Computed values

r2SCAN+rVV10 run on a-Ge₂₉Si₃₇Te₃₄ (remark: a learned potential made the glass) finished: density ρ = 4.517 g/cm3, E = 47.499 GPa, mean coordination = 3.327, mean bond length ⟨d⟩ = 2.504 Å, formation energy per atom (E_form) = 0.111 eV atom⁻¹
a learned potential run on a-Si₀.₈₃Y₀.₁₁Al₀.₀₆O₁.₉₁₅ finished: density ρ = 2.502 g/cm3, total atom concentration = 67.211 atoms/nm³, mean cation co-ordination number = 4.228
r2SCAN+rVV10 run on a-In₀.₃₄Zn₀.₃₄Ga₀.₃₂O₁.₃₃ (remark: a learned potential made the glass) finished: density ρ = 5.940 g/cm3, E = 100.154 GPa, mean number of nearest neighbours around a cation = 4.812, mean bond length ⟨d⟩ = 2.028 Å, formation energy per atom (E_form) = -1.781 eV atom⁻¹
r²SCAN run on Cu₁₈Fe₄₀Zr₄₂ metallic glass (remark: a learned potential made the glass) finished: density ρ = 7.285 g/cm3, mean coordination = 12.173, mean bond length ⟨d⟩ = 2.855 Å, formation energy per atom (E_form) = 0.044 eV atom⁻¹
r²SCAN run on Mo₅₉Ta₄₁ metallic glass (remark: a learned potential made the glass) finished: density ρ = 12.7 g/cm3
r2SCAN+rVV10 run on amorphous Zr66Sc22Al6Nb6 oxide (remark: a learned potential made the glass) finished: density ρ = 5.08 g/cm3
r2SCAN+rVV10 run on a-Si₀.₇Sr₀.₃OxNy (N/(N+O) = 0.67) (remark: a learned potential made the glass) finished: density ρ = 3.41 g/cm3
a learned potential run on a-Al₀.₅₉Si₀.₄₁OxNy (N/(N+O) = 0.24) finished: density ρ = 2.802 g/cm3, total atom concentration = 83.343 atoms/nm³, mean cation co-ordination number = 4.192
r2SCAN+rVV10 run on a-Ge₄₅Se₂₅Si₁₂Te₁₈ (remark: a learned potential made the glass) finished: density ρ = 4.762 g/cm3, E = 37.731 GPa, mean coordination = 3.137, mean bond length ⟨d⟩ = 2.500 Å, formation energy per atom (E_form) = -0.029 eV atom⁻¹
r2SCAN+rVV10 run on a-Nb₀.₅₉Ti₀.₁₈Ba₀.₁₃Si₀.₁O₂.₁₆₅ (remark: a learned potential made the glass) finished: density ρ = 4.312 g/cm3, E = 72.867 GPa, mean number of nearest neighbours around a cation = 5.733, mean bond length ⟨d⟩ = 2.086 Å, formation energy per atom (E_form) = -3.014 eV atom⁻¹
r2SCAN+rVV10 run on amorphous Si79Sr14Ba7 oxynitride with 15% N (remark: a learned potential made the glass) finished: density ρ = 3.048 g/cm3, E = 82.229 GPa, mean number of nearest neighbours around a cation = 4.617, mean bond length ⟨d⟩ = 1.981 Å, formation energy per atom (E_form) = -2.747 eV atom⁻¹
r2SCAN+rVV10 run on a-La₀.₇₉Zr₀.₂₁O₁.₆₀₅ (remark: a learned potential made the glass) finished: density ρ = 6.00 g/cm3